DFT results

Cs2TcF7 in C2/c by r2SCAN shifted to the HSE06 gap -> direct optical absorption onset E_onset at 1 μm⁻¹ 6.10 eV, computed blueshift of the absorption onset from the bandgap 2.21 eV, direct optical absorption onset E_onset at 10 μm⁻¹ 6.50 eV, optical absorption coefficient for vertical transitions at a wavelength of 589 nm 0.00 per μm, ideal solar conversion efficiency of a 0.5 micron thick PV cell without phonon-assisted absorption 0.0 %
Ag3 Br6 Gd1 in C2, #5 by r2SCAN+rVV10 shifted to the HSE06 gap -> direct optical absorption onset E_onset at 1 μm⁻¹ 3.58 eV, computed blueshift of the absorption onset from the bandgap 0.29 eV, direct optical absorption onset E_onset at 10 μm⁻¹ 4.94 eV, optical absorption coefficient for vertical transitions at a wavelength of 589 nm 0.00 per μm, ideal solar conversion efficiency of a 0.5 micron thick PV cell without phonon-assisted absorption 0.9 %
Ba1 Cl1 La1 O2 in P4mm, #99 by r2SCAN+rVV10 shifted to the HSE06 gap -> direct optical absorption onset E_onset at 1 μm⁻¹ 4.90 eV, computed blueshift of the absorption onset from the bandgap 0.31 eV, direct optical absorption onset E_onset at 10 μm⁻¹ 5.76 eV, optical absorption coefficient for vertical transitions at a wavelength of 589 nm 0.00 per μm, ideal solar conversion efficiency of a 0.5 micron thick PV cell without phonon-assisted absorption 0.0 %
Ba2CuWO6 in I4/mmm by r2SCAN shifted to the HSE06 gap -> direct optical absorption onset E_onset at 1 μm⁻¹ 3.81 eV, computed blueshift of the absorption onset from the bandgap 0.11 eV, direct optical absorption onset E_onset at 10 μm⁻¹ 4.19 eV, optical absorption coefficient for vertical transitions at a wavelength of 589 nm 0.00 per μm, ideal solar conversion efficiency of a 0.5 micron thick PV cell without phonon-assisted absorption 0.2 %
Ga1 O4 Sc1 Zn1 in Imma, #74 by r2SCAN shifted to the HSE06 gap -> direct optical absorption onset E_onset at 1 μm⁻¹ 4.58 eV, computed blueshift of the absorption onset from the bandgap 0.09 eV, direct optical absorption onset E_onset at 10 μm⁻¹ 5.93 eV, optical absorption coefficient for vertical transitions at a wavelength of 589 nm 0.00 per μm, ideal solar conversion efficiency of a 0.5 micron thick PV cell without phonon-assisted absorption 0.0 %
Cd1 K2 O7 P2 in C2/c, #15 by r2SCAN shifted to the HSE06 gap -> direct optical absorption onset E_onset at 1 μm⁻¹ 7.02 eV, computed blueshift of the absorption onset from the bandgap 1.11 eV, direct optical absorption onset E_onset at 10 μm⁻¹ 7.59 eV, optical absorption coefficient for vertical transitions at a wavelength of 589 nm 0.00 per μm, ideal solar conversion efficiency of a 0.5 micron thick PV cell without phonon-assisted absorption 0.0 %
RbK4Br5 in Immm by r2SCAN+rVV10 shifted to the HSE06 gap -> direct optical absorption onset E_onset at 1 μm⁻¹ 5.65 eV, computed blueshift of the absorption onset from the bandgap 0.01 eV, direct optical absorption onset E_onset at 10 μm⁻¹ 6.40 eV, optical absorption coefficient for vertical transitions at a wavelength of 589 nm 0.00 per μm, ideal solar conversion efficiency of a 0.5 micron thick PV cell without phonon-assisted absorption 0.0 %
C15H11FO in P-1, #2 by r2SCAN+rVV10 shifted to the HSE06 gap -> direct optical absorption onset E_onset at 1 μm⁻¹ 3.19 eV, computed blueshift of the absorption onset from the bandgap 0.06 eV, direct optical absorption onset E_onset at 10 μm⁻¹ 3.35 eV, optical absorption coefficient for vertical transitions at a wavelength of 589 nm 0.00 per μm, ideal solar conversion efficiency of a 0.5 micron thick PV cell without phonon-assisted absorption 2.8 %
La(OH)2I in P21/m by r2SCAN shifted to the HSE06 gap+SOC -> direct optical absorption onset E_onset at 1 μm⁻¹ 4.11 eV, computed blueshift of the absorption onset from the bandgap 0.26 eV, direct optical absorption onset E_onset at 10 μm⁻¹ 4.83 eV, optical absorption coefficient for vertical transitions at a wavelength of 589 nm 0.00 per μm, ideal solar conversion efficiency of a 0.5 micron thick PV cell without phonon-assisted absorption 0.0 %
Cu1 Dy2 O14 S2 Te2 in P-1, #2 by r2SCAN shifted to the HSE06 gap (remark: 4f levels left out) -> direct optical absorption onset E_onset at 1 μm⁻¹ 4.68 eV, computed blueshift of the absorption onset from the bandgap 0.34 eV, direct optical absorption onset E_onset at 10 μm⁻¹ 6.54 eV, optical absorption coefficient for vertical transitions at a wavelength of 589 nm 0.00 per μm, ideal solar conversion efficiency of a 0.5 micron thick PV cell without phonon-assisted absorption 0.0 %
C5H4MgN2O5 in P21, #4 by r2SCAN+rVV10 shifted to the HSE06 gap -> direct optical absorption onset E_onset at 1 μm⁻¹ 4.68 eV, computed blueshift of the absorption onset from the bandgap 0.06 eV, direct optical absorption onset E_onset at 10 μm⁻¹ 4.69 eV, optical absorption coefficient for vertical transitions at a wavelength of 589 nm 0.00 per μm, ideal solar conversion efficiency of a 0.5 micron thick PV cell without phonon-assisted absorption 0.0 %
Ge1 K4 O4 in P21/c, #14 by r2SCAN shifted to the HSE06 gap -> direct optical absorption onset E_onset at 1 μm⁻¹ 5.03 eV, computed blueshift of the absorption onset from the bandgap 0.51 eV, direct optical absorption onset E_onset at 10 μm⁻¹ 5.55 eV, optical absorption coefficient for vertical transitions at a wavelength of 589 nm 0.00 per μm, ideal solar conversion efficiency of a 0.5 micron thick PV cell without phonon-assisted absorption 0.0 %